Crystal  Symmetry  Theory  Result
C<sub>15</sub>H<sub>20</sub>N<sub>2</sub>O<sub>3</sub>  Cc  r²SCAN+rVV10  Bader partial charge averaged over C sites 0.24 e; Bader partial charge averaged over H sites 0.14 e; Bader partial charge averaged over O sites -1.29 e; Bader partial charge averaged over N sites -1.34 e
Ca<sub>2</sub>CoRh<sub>2</sub>Ir<sub>2</sub>B<sub>4</sub>  Fmmm  DFT (r2SCAN)  Bader partial charge averaged over Ca sites 1.41 e; Bader partial charge averaged over Co sites -0.08 e; Bader partial charge averaged over Rh sites -0.50 e; Bader partial charge averaged over Ir sites -0.64 e; Bader partial charge averaged over B sites -0.12 e
GaCrMoO6  P42nm  r²SCAN+U  Bader partial charge averaged over Ga sites 2.06 e; Bader partial charge averaged over Cr sites 1.93 e; Bader partial charge averaged over Mo sites 2.97 e; Bader partial charge averaged over O sites -1.16 e
ZrTa5C6  C2/m  DFT (r2SCAN)  Bader partial charge averaged over Zr sites 1.96 e; Bader partial charge averaged over Ta sites 2.01 e; Bader partial charge averaged over C sites -2.00 e
Ca<sub>2</sub>AlVO<sub>6</sub>  P2<sub>1</sub>/c  DFT (r2SCAN)  Bader partial charge averaged over Ca sites 1.61 e; Bader partial charge averaged over Al sites 2.60 e; Bader partial charge averaged over V sites 2.39 e; Bader partial charge averaged over O sites -1.37 e
MgNiAl  Pnma  DFT (r2SCAN)  Bader partial charge averaged over Mg sites 1.57 e; Bader partial charge averaged over Ni sites -2.78 e; Bader partial charge averaged over Al sites 1.21 e
ordered LiI<sub>0.75</sub>Br<sub>0.25</sub>  Pmn2<sub>1</sub>  r²SCAN+rVV10  Bader partial charge averaged over Li sites 0.89 e; Bader partial charge averaged over I sites -0.89 e; Bader partial charge averaged over Br sites -0.92 e
Sr<sub>2</sub>CaWO<sub>6</sub>  C2/m  DFT (r2SCAN)  Bader partial charge averaged over Sr sites 1.64 e; Bader partial charge averaged over Ca sites 1.57 e; Bader partial charge averaged over W sites 3.15 e; Bader partial charge averaged over O sites -1.33 e
Mn<sub>5</sub>Co  C2/m  DFT (r2SCAN)  Bader partial charge averaged over Mn sites 0.12 e; Bader partial charge averaged over Co sites -0.60 e
Ca<sub>2</sub>RhSn<sub>2</sub>  C2/m  DFT (r2SCAN)  Bader partial charge averaged over Ca sites 1.38 e; Bader partial charge averaged over Rh sites -1.26 e; Bader partial charge averaged over Sn sites -0.75 e
LaAlF<sub>6</sub>  R-3m  DFT (r2SCAN)  Bader partial charge averaged over La sites 2.46 e; Bader partial charge averaged over Al sites 2.64 e; Bader partial charge averaged over F sites -0.85 e
SrRu<sub>2</sub>B<sub>2</sub>  I4/mmm  DFT (r2SCAN)  Bader partial charge averaged over Sr sites 1.43 e; Bader partial charge averaged over Ru sites -0.40 e; Bader partial charge averaged over B sites -0.32 e